{"compound": "INT2 for Si–O bond cleavage in Si(OSiH3)2(OH)-OSiH3 (SiO2 cluster model) by aqueous HF2⁻", "system": "3 further explicit waters, etchant at 1 mol/L, associative path; at this point: adduct", "method": "ωB97M-V/SMD//B3LYP-D4", "Wiberg bond index of the Si–O bond to the leaving group": 0.39, "IAO-derived charge of the silicon center [e]": 1.90, "net atomic charge of the leaving O from IAO population analysis [e]": -0.87, "bond order (Wiberg) of the new Si–F linkage": 0.50}
{"compound": "second transition state in the aqueous cleavage of the Si-O bond of Si(OSiH3)(CH3)2-OSiH3 (a cluster model of a low-k organosilicate) by HF2⁻", "system": "3 further explicit waters, etchant at 1 mol/L, associative path; at this point: Si-O breaks and H transfer", "method": "ωB97M-V/SMD//B3LYP-D4", "Wiberg bond index of the Si–O bond to the leaving group": 0.33, "IAO-derived charge of the silicon center [e]": 1.68, "net atomic charge of the leaving O from IAO population analysis [e]": -0.92}
{"compound": "the second transition state in the aqueous cleavage of the Si-O bond of Si(OH)2-O in the ring Si(OH)2O(Si(OH)2O) (a cluster model of strained SiO2) by water", "system": "3 further explicit waters, in pure water, associative path; at this point: H transfer", "method": "ωB97M-V/SMD//B3LYP-D4", "Wiberg bond index of the Si–O bond to the leaving group": 0.49, "IAO-derived charge of the silicon center [e]": 1.88, "net atomic charge of the leaving O from IAO population analysis [e]": -1.08}
{"compound": "third transition state in the aqueous cleavage of the Si-O bond of Si(OH)2(O⁻)-OSiH3 (a cluster model of SiO2 in an alkali) by water (helped by H3PO4)", "system": "3 further explicit waters, etchant at 1 mol/L, associative path; at this point: H transfer", "method": "ωB97M-V/SMD//B3LYP-D4", "Wiberg bond index of the Si–O bond to the leaving group": 0.42, "IAO-derived charge of the silicon center [e]": 1.86, "net atomic charge of the leaving O from IAO population analysis [e]": -0.91}
{"compound": "Si(OH)3-OSi(OH)3 (SiO2 cluster model) + F⁻ at TS1 of aqueous Si-O bond cleavage", "system": "1 further explicit water, etchant at 1 mol/L, associative path; at this point: Si-F forms", "method": "ωB97M-V/SMD//B3LYP-D4", "Wiberg bond index of the Si–O bond to the leaving group": 0.67, "IAO-derived charge of the silicon center [e]": 1.91, "net atomic charge of the leaving O from IAO population analysis [e]": -1.03, "bond order (Wiberg) of the nascent Si–F bond": 0.27}
{"compound": "the second transition state in the aqueous cleavage of the Si-O bond of SiF-O at a corner of the cage Si4O6, whose other corners bear H (a cluster model of SiO2) by water", "system": "3 further explicit waters, in pure water, associative path; at this point: H transfer", "method": "ωB97M-V/SMD//B3LYP-D4", "Wiberg bond index of the Si–O bond to the leaving group": 0.64, "IAO-derived charge of the silicon center [e]": 1.93, "net atomic charge of the leaving O from IAO population analysis [e]": -1.02}
{"compound": "the second intermediate in the aqueous cleavage of the Si-O bond of Si(OH)3-OPO(OH)2 (a cluster model of phosphosilicate glass) by HF with H3O⁺", "system": "3 further explicit waters, etchant at 1 mol/L, its parts already together, associative path; at this point: adduct", "method": "ωB97M-V/SMD//B3LYP-D4", "Wiberg bond index of the Si–O bond to the leaving group": 0.49, "IAO-derived charge of the silicon center [e]": 1.94, "net atomic charge of the leaving O from IAO population analysis [e]": -0.99, "bond order (Wiberg) of the new Si–F linkage": 0.52}
{"compound": "first intermediate in the aqueous cleavage of the Si-O bond of Si-OH at a corner of the cage Si4O6, whose other corners bear H (a cluster model of SiO2) by HF with H3O⁺", "system": "3 further explicit waters, etchant at 1 mol/L, its parts already together, associative path; at this point: adduct", "method": "ωB97M-V/SMD//B3LYP-D4", "Wiberg bond index of the Si–O bond to the leaving group": 0.69, "IAO-derived charge of the silicon center [e]": 1.91, "net atomic charge of the leaving O from IAO population analysis [e]": -0.83, "bond order (Wiberg) of the new Si–F linkage": 0.49}
{"compound": "third intermediate in the aqueous cleavage of the Si-O bond of SiF3-OSi(OH)2F (a cluster model of SiO2) by water", "system": "3 further explicit waters, in pure water, associative path; at this point: adduct", "method": "ωB97M-V/SMD//B3LYP-D4", "Wiberg bond index of the Si–O bond to the leaving group": 0.36, "IAO-derived charge of the silicon center [e]": 2.04, "net atomic charge of the leaving O from IAO population analysis [e]": -0.88}
{"compound": "2nd TS for Si-O cleavage with HF2⁻(aq) as the etching species and the Si(OSiH3)2(OCH3)-OSiH3 cluster standing in for SiO2", "system": "3 further explicit waters, etchant at 1 mol/L, associative path; at this point: Si-O breaks and H transfer", "method": "ωB97M-V/SMD//B3LYP-D4", "Wiberg bond index of the Si–O bond to the leaving group": 0.17, "IAO-derived charge of the silicon center [e]": 1.95, "net atomic charge of the leaving O from IAO population analysis [e]": -0.88}
{"compound": "second transition state in the aqueous cleavage of the Si-O bond of SiH2(OH)-OSiH3 (a cluster model of hydrogen silsesquioxane) by water", "system": "3 further explicit waters, in pure water, associative path; at this point: Si-O breaks and H transfer", "method": "ωB97M-V/SMD//B3LYP-D4", "Wiberg bond index of the Si–O bond to the leaving group": 0.39, "IAO-derived charge of the silicon center [e]": 1.36, "net atomic charge of the leaving O from IAO population analysis [e]": -0.92}
{"compound": "the second transition state in the aqueous cleavage of the Si-O bond of Si(OSi(OH)3)F2-OSi(OH)3 (a cluster model of SiO2) by OH⁻", "system": "3 further explicit waters, etchant at 1 mol/L, associative path; at this point: Si-O breaks", "method": "ωB97M-V/SMD//B3LYP-D4", "Wiberg bond index of the Si–O bond to the leaving group": 0.21, "IAO-derived charge of the silicon center [e]": 2.00, "net atomic charge of the leaving O from IAO population analysis [e]": -1.03}
{"compound": "the transition state in the aqueous cleavage of the Si-O bond of Si(OSiH3)(CH3)2-OSiH3 (a cluster model of a low-k organosilicate) by water (helped by H3PO4)", "system": "3 further explicit waters, etchant at 1 mol/L, direct path with no adduct; at this point: Si-O forms, Si-O breaks and 4 H transfers", "method": "ωB97M-V/SMD//B3LYP-D4", "Wiberg bond index of the Si–O bond to the leaving group": 0.44, "IAO-derived charge of the silicon center [e]": 1.63, "net atomic charge of the leaving O from IAO population analysis [e]": -0.89, "bond order (Wiberg) of the nascent Si–O bond": 0.34}
{"compound": "third intermediate in the aqueous cleavage of the Si-O bond of SiF3-OSiF3 (a cluster model of SiO2) by HF with H3O⁺", "system": "3 further explicit waters, etchant at 1 mol/L, its parts already together, associative path; at this point: adduct", "method": "ωB97M-V/SMD//B3LYP-D4", "Wiberg bond index of the Si–O bond to the leaving group": 0.30, "IAO-derived charge of the silicon center [e]": 2.02, "net atomic charge of the leaving O from IAO population analysis [e]": -0.86}
{"compound": "second transition state in the aqueous cleavage of the Si-O bond of Si(OSiH3)2(NH2)-OSiH3 (a cluster model of silicon oxynitride) by HF2⁻", "system": "3 further explicit waters, etchant at 1 mol/L, associative path; at this point: Si-F forms", "method": "ωB97M-V/SMD//B3LYP-D4", "Wiberg bond index of the Si–O bond to the leaving group": 0.67, "IAO-derived charge of the silicon center [e]": 1.88, "net atomic charge of the leaving O from IAO population analysis [e]": -1.01, "bond order (Wiberg) of the nascent Si–F bond": 0.10}
{"compound": "second transition state in the aqueous cleavage of the Si-O bond of Si(OSiH3)2(OH)-OSiH3 (a cluster model of SiO2) by F⁻ with NH4⁺", "system": "3 further explicit waters, etchant at 1 mol/L, its parts already together, associative path; at this point: Si-O breaks", "method": "ωB97M-V/SMD//B3LYP-D4", "Wiberg bond index of the Si–O bond to the leaving group": 0.18, "IAO-derived charge of the silicon center [e]": 1.95, "net atomic charge of the leaving O from IAO population analysis [e]": -1.03}